Calculated properties

gaseous InMe2Br, name: bromodimethylindium; binary-encounter-Bethe (BEB) theory on G0W0 levels//ωB97X-D3(BJ) (remark: not checked against measurements); total electron-impact ionization cross section at 70 eV 15.4 Å²; total electron-impact ionization cross section at 100 eV 14.7 Å²; total electron-impact ionization cross section at 200 eV 11.6 Å²; total electron-impact ionization cross section at 500 eV 6.81 Å²; total electron-impact ionization cross section at 1000 eV 4.15 Å²
GaN, Ga-site Mn complexed with a missing Ga atom, charge -3, spin 2, about Cs symmetry, nucleus: Ga with 4 N at 1.93 to 1.96 Å, 3.27 Å from the atom with the most spin, mean of 2 alike; HSE06 (remark: may be spin-contaminated; the isotropic part lacks core polarization); isotropic ⁶⁹Ga hyperfine coupling a 9.76 MHz; axial ⁶⁹Ga hyperfine coupling b (A∥ = a + 2b) 0.68 MHz
N dopant at the O site of amorphous Ga-Zn-O with cation ratio Ga:Zn = 1:1, at an O site with original bond lengths of 1.86 and 1.87 Å (Ga–O) and 1.93 Å (Zn–O), E_F at the CBM, relative to ½N2 and ½O2; HSE06 (relaxed in HSE06) (remark: a learned potential made the glass; not checked against measurements, and a related check on crystals missed; one site in one model); formation energy (charge +1) 6.68 eV; formation energy (charge 0) 4.59 eV; formation energy (charge -1) 3.28 eV
2H-WS2 (P63/mmc), vacancy of W next to interstitial H, 2H polytype, at the measured lattice, charge 0, Cs symmetry, local vibrational mode: the 3rd highest of 3, a bend or wag of H across its bond to S; r²SCAN; isotope shift of the harmonic wavenumber (D in place of the defect's H) -179.5 cm-1; harmonic H/D wavenumber ratio (D in place of the defect's H) 1.364; isotope shift of the harmonic wavenumber (³⁴S in place of ³²S at an S 1.35 Å from the defect's H) -0.9 cm-1
amorphous Ti36Si24N40, melt-quenched; PBEsol (remark: not fully relaxed; a learned potential made the glass); density of states at the Fermi level 0.45 states/(eV atom)
amorphous phase of In-Ga-Zn-O with 2:1:3 cation stoichiometry, O atom (bonded to 1 In, 1 Ga and 1 Zn; 3.45 Å from the defect) at an O vacancy holding one H (charge -1; as H on metal; the missing O was bonded to 2 In, 1 Ga and 1 Zn; nearest metals In at 1.8 Å, In at 2.2 Å, Ga at 2.4 Å, Zn at 2.8 Å and Zn at 3.4 Å); LAK on r²SCAN geometries (remark: such values missed their lab check; a learned potential made the glass; it may ionize in a larger cell; metals trap two of the electrons, and in HSE06 such forms are almost never as stable as charge +1; includes a lasting rearrangement of the glass); quadrupole coupling C_Q of ¹⁷O 4.95 MHz
bare β-Si3N4 (0001) surface, Mo atom (in C5MoO5; bonded to 5 C, and to N and Si of the surface) of reacted Mo(CO)6 (split into C5MoO5 (on N and Si) and CO (on N and Si)), areal coverage of 0.67 per square nanometer; PBEsol ΔSCF on r²SCAN+rVV10 geometries (remark: not checked against measurements; the surface is metastable, as it has a lower form; other products may be lower; less sure for a transition metal in a compound); core-level Mo 3d5/2 binding-energy shift (relative to Mo bonded to 6 C in gaseous hexacarbonylmolybdenum) -0.95 eV
YF3(010), ligand transfer F* + Si(CH3)4 → CH3* + SiF(CH3)3, which hands CH3 to a top Y atom (originally bonded to 8 F), in-plane supercell area: 1.66 nm2; ωB97M-V//r²SCAN+rVV10 (remark: r2SCAN+rVV10 missed its lab check on barriers); activation barrier (from the adsorbed state) 2.26 eV; transition-state energy (relative to the separated reactants) 1.81 eV; reverse barrier (from the adsorbed products) 1.32 eV; overall barrier (largest rise from any state to a later one, desorption included) 2.26 eV
gaseous TaH2Cl, name: chlorodihydridotantalum; binary-encounter-Bethe (BEB) theory on G0W0 levels//ωB97X-D3(BJ) (remark: not checked against measurements); electron-impact ionization rate coefficient (Maxwellian electrons, kT = 2 eV) 5.4e-16 m³/s; electron-impact ionization rate coefficient (Maxwellian electrons, kT = 3 eV) 3.6e-15 m³/s; electron-impact ionization rate coefficient (Maxwellian electrons, kT = 5 eV) 1.9e-14 m³/s; electron-impact ionization rate coefficient (Maxwellian electrons, kT = 10 eV) 8.6e-14 m³/s
amorphous phase of In-Ga-Zn-O with 5:1:3 cation stoichiometry, 11 O atoms (those within 4 Å of the defect) at an O vacancy (charge +2; the missing O was bonded to 3 In and 1 Zn; nearest metals Zn at 2.2 Å, In at 2.4 Å, In at 2.5 Å, In at 2.6 Å and In at 3.0 Å); r²SCAN (remark: not checked against measurements; a learned potential made the glass; without the cell's charged background, about 0.2 eV higher per unit of positive charge); mean initial-state O 1s binding-energy shift (relative to the same atoms without the defect) 0.18 eV
the gas-phase dissociative ionization e⁻ + MgCpCl → MgCl + Cp⁺ + 2 e⁻; ωB97M-V//ωB97X-D3(BJ) (remark: not checked against measurements); thermochemical threshold energy at 0 K 11.95 eV
vitreous Al2SiO5, one Ne atom; rev-vdW-DF2 on r²SCAN+rVV10 geometries (remark: not checked against measurements; a learned potential made the glass; in some cells counted from a lower form of the glass); solution energy at the lowest site (from the free gas, negative if bound, median over 5 cells) 0.07 eV
N incorporated interstitially just under the mixed Ni–Si termination of NiSi(010), axes b < a < c, weakest-bound atom of a 5.2 N atoms/nm² adlayer (3 per cell), rest left on the surface, most stable site 2.15–4.3 Å below the surface; rev-vdW-DF2 (remark: this method missed its lab check on pure metals); energy relative to N on the surface 2.52 eV
amorphous In-Zn oxide (In:Zn = 2:1), In atom (bonded to 6 O; 3.76 Å from the defect) at interstitial H (charge +1; as a hydroxyl; nearest metals Zn at 2.4 Å, Zn at 2.5 Å, In at 2.6 Å, Zn at 2.6 Å and Zn at 3.0 Å); LAK on r²SCAN geometries (remark: such values missed their lab check, which had only other elements; a learned potential made the glass); quadrupole coupling C_Q of ¹¹⁵In 54 MHz
fluorinated w-ZnO(10-10) (11.9 F/nm²), ligand transfer F* + SiF3Cl → Cl* + SiF4, which hands Cl to a top Zn atom (originally bonded to 4 F and 1 O), in-plane supercell area: 1.34 nm2; rev-vdW-DF2//r²SCAN+rVV10 (remark: r2SCAN+rVV10 missed its lab check on barriers; a higher saddle may lie on the way; other bonds change too; the saddle covers only a later part of the step; the saddle covers only part of the step; the saddle may be that of another motion; the surface is metastable, as it has a lower form); reverse barrier (from an intermediate) 0.95 eV
α-quartz SiO2 (P3221, No. 154), B at an interstitial site, total magnetization (μB): 0 for q = -1, 1 for q = -2, metastable minimum for q = -2; HISS (remark: such values missed their lab check); emission width at 0 K (hole capture at charge -2) 0.61 eV
1T-HfS2 (P-3m1, No. 164), Ni at an interstitial site; r²SCAN+rVV10; Bader charge of the Ni atom (defect charge +2) 0.94 e; Bader charge of the Ni atom (defect charge 0) 0.34 e
interstitially dissolved oxygen just under the stepped (10-15) face of ruthenium, O coverage 14.8 atoms/nm² (15 per cell), most weakly bound atom at its most stable site 2.15–4.3 Å below the surface, the rest staying adsorbed; BEEF-vdW on rescaled rev-vdW-DF2 geometries (remark: the same calculation in rev-vdW-DF2 missed its lab check on pure metals); energy relative to O on the surface 2.63 eV
ZrSi2 (Cmcm, No. 63), Zr-site Bi, chemical-potential range limited by precipitation of the pure elements or by vacancies forming spontaneously, without other compounds as competing phases; PBEsol on r²SCAN geometries (remark: not checked against measurements); solution energy (Zr-rich, Bi from bulk Bi) 5.72 eV; solution energy (Si-rich, Bi from bulk Bi) 3.44 eV
monoclinic (P21/c) ZrO2 with Zn on 3.12% of the cation sites and compensating vacancies on 1.56% of the O sites, clamped to the polar phase's (001) plane at +2% biaxial strain, in its own lowest orientation, one quasi-random Zr31ZnO63 cell; r²SCAN+rVV10 (remark: not checked against measurements); mean static permittivity (at fixed strain) 19.4; static permittivity normal to the film (at fixed strain, with its long axis in the film's plane and its twofold axis in the film's plane) 21.8; mean optical permittivity 4.82; lowest principal static permittivity (at fixed strain) 16.5; middle principal static permittivity (at fixed strain) 20.0; highest principal static permittivity (at fixed strain) 21.9
clean Ni(111) single-crystal surface, ordered monolayer of the amine C6H7N (R-NH2 → RNH2*, R = phenyl), Γ = 3.21 molecules nm⁻², 1/cell; rev-vdW-DF2 (remark: not checked against measurements); reaction energy per molecule (from the uncoated surface and the gas, negative if favourable) -1.16 eV; reaction energy per area (from the uncoated surface and the gas, negative if favourable) -3.7 eV/nm²; work function of the uncoated surface 5.36 eV
amorphous gallium-zinc oxide (1:5 Ga:Zn), O atom (bonded to 1 Ga and 3 Zn; 3.14 Å from the defect) at an O vacancy holding two H (charge +2; as one H on metal and a hydroxyl; the missing O was bonded to 4 Zn; nearest metals Zn at 1.9 Å, Zn at 1.9 Å, Zn at 2.3 Å, Zn at 2.9 Å and Zn at 3.1 Å); HSE06 on r²SCAN geometries (remark: such values missed their lab check; a learned potential made the glass); quadrupole coupling C_Q of ¹⁷O -3.54 MHz
third transition state in the aqueous cleavage of the Ga-O bond of Ga(OH)2(H2O)-OSi(OH)3 (a cluster model of a silicate of Ga) by H3PO4, 3 further explicit waters, etchant at 1 mol/L, a path on which the metal first binds the new group; at this point: H transfer; B3LYP-D4/C-PCM; Ga-O distance (bond to the leaving group) 2.000 Å; magnitude of the imaginary frequency 699 cm-1
gaseous Mn(C7H11)(CO)3 (C7H11 has SMILES C=C(C)[CH-]C(=C)C), from the crystal, s.g. P21/m, 2 f.u./primitive cell; rev-vdW-DF2; dipole moment 4.57 D; lowest harmonic wavenumber 51 cm-1; mean Mn-C bond length 2.027 Å
4H-SiC, Si-site Ge complexed with Si-site Mg, Si(h) and Si(k) sites, total magnetization 3 μ_B (q = +1) and 2 μ_B (q = 0); HISS (remark: the pair isn't bound at some charges; such values missed their lab check); emission width at 0 K (electron capture at charge +1) 0.38 eV
CuBr(110), reaction Cu* + Br* + 2 pyridine(g) → Cu vacancy + CuBr(py)2(g) (py = pyridine) at a top Cu atom (originally bonded to 3 Br), 1.78 nm² cell; HSE06-D3(BJ)//r²SCAN+rVV10 (remark: not checked against measurements; the whole slab distorted, so it may not be the real surface); overall reaction energy per atom removed 0.83 eV
W(CO)3 adsorbed on the W (110) facet; optB88-vdW//rev-vdW-DF2 (remark: the same calculation in rev-vdW-DF2 missed its lab check); formation energy (against W(s), CH4(g), H2O(g) and H2(g)) 2.49 eV
SiHCl3 + GeH4 → SiH2Cl2 + GeH3Cl (gas-phase ligand exchange); ωB97X-D3(BJ); Si-Cl distance (reacting bond in the first reactant) 2.03 Å; Si-Cl Mayer bond order (reacting bond in the first reactant) 1.22; Hirshfeld charge on the Si in the first reactant 0.35 e; Ge-H distance (reacting bond in the second reactant) 1.53 Å; Ge-H Mayer bond order (reacting bond in the second reactant) 0.96; Hirshfeld charge on the Ge in the second reactant 0.24 e
sapphire (Al2O3), O-site F complexed with H at an interstitial site, total magnetization (μB): 1 for q = -1, 0 for q = -2, metastable minimum for q = -1; HISS (remark: one charge is never the lowest (negative U); it has rearranged away from the named sites; such barriers missed their lab check, and real ones can be far lower); classical capture barrier from the configuration-coordinate curves (electron capture at charge -1) 0.07 eV; Marcus capture barrier (electron capture at charge -1) 0.06 eV
monoclinic ZrO2 (P21/c, No. 14), Zr-site Al complexed with O-site Cl, charge +1, spin 1/2, on the O site with 3 Zr at a mean 2.09 Å, about C1 symmetry, nucleus: Cl with 1 Al at 2.31 Å, 2 Zr at 2.52 to 2.55 Å and 1 O at 2.63 Å, part of the defect, 2.63 Å from the atom with the most spin; HSE06 (remark: this charge is never the stable one; the isotropic part lacks core polarization; in a test radical the isotropic part was over 25% off the all-electron value); isotropic ³⁵Cl hyperfine coupling a 11.7 MHz; axial ³⁵Cl hyperfine coupling b (A∥ = a + 2b) 11.2 MHz
InGaAs2, recoiling In atom, CuAu-ordered zinc blende structure, bonded to 4 As, 144-atom cell at 0 K, kicked about 3° off [001], 50° from pointing at a bonded neighbour, on a line that passes 2.0 Å from the As atom 1.7 Å ahead, one trajectory after a recoil of 18.8 eV; RPBE on r²SCAN geometries (remark: not checked against measurements); potential energy over the perfect crystal's (at the trajectory's highest frame) 12.80 eV
bare monoclinic HfO2(001), surface Hf atom (bonded to 6 O, and to C of the adsorbate; 1.1 Å below the adsorbate-free surface's top heavy atom) beside reacted AlMe2(OiPr) (split into C4H10AlO (on Hf and O) and CH3 (on Hf)), coverage 0.95 per nm²; HSE06 ΔSCF on r²SCAN+rVV10 geometries (remark: its lab check passed, but had no case like this; the surface is metastable, as it has a lower form; its calibration, in a metal, may not carry over; other products may be lower; less sure for a transition metal in a compound); core-level Hf 4f7/2 binding energy (from the vacuum level of the adsorbate-free surface, calibrated to one measured line) 21.99 eV